Calculated properties

- TiRhP (P-62m), (10-10) surface, 10.8 Å film: MS-PBEl (remark: doubtful: it includes the strain energy of another functional's geometry) surface formation energy 2.34 J m⁻²
- ZrTi2Nb6 intermetallic (C2/m), (110)-oriented surface, 8.3 Å film: WC (remark: doubtful: it includes the strain energy of another functional's geometry) surface formation energy 2.42 J m⁻²